DFT results

Formula; System; Functional; Remark; Thermochemical threshold energy at 0 K [eV]
the gas-phase dissociative ionization e⁻ + SnCl3(NSi2H6) → SnCl3⁺ + NSi2H6 + 2 e⁻; -; ωB97M-V//ωB97X-D3(BJ); not checked against measurements; 11.99
gas-phase ion-pair formation e⁻ + GaH(OMe)2 → Ga(OMe)2⁺ + H⁻ + e⁻; -; r2SCAN-D4//ωB97X-D3(BJ); not checked against measurements; 10.08
gas-phase reaction e + SiH₂FBr → SiH₂F + Br⁺ + 2e; -; CCSD(T)//ωB97X-D3(BJ); not checked against measurements; 15.79
electron-attachment-induced cleavage of vapor-phase RuOCl₂ into neutral RuCl₂ and the atomic oxygen anion; -; r2SCAN-D4//ωB97X-D3(BJ); "not checked against measurements; a ground state's spin is unsure"; 3.11
the gas-phase dissociative ionization e⁻ + Bi(OMe) → Bi⁺ + OCH3 + 2 e⁻; -; B2GP-PLYP-D3(BJ)//ωB97X-D3(BJ); "not checked against measurements; an atom's spin-orbit lowering may be too small"; 9.47
gas-phase dissociative electron attachment e⁻ + EtNH2 → CH3CHNH2⁻ + H; parent molecule: ethylamine; ωB97M-V//ωB97X-D3(BJ); not checked against measurements; 4.34
gas-phase reaction e + SiHF → SiH + F⁺ + 2e; -; PBE0-D3(BJ)//ωB97X-D3(BJ); not checked against measurements; 23.38
gas-phase ion-pair formation e⁻ + PMe2(OSiMe3) → PMe(OSiMe3)⁺ + CH3⁻ + e⁻; -; B2GP-PLYP-D3(BJ)//ωB97X-D3(BJ); not checked against measurements; 9.82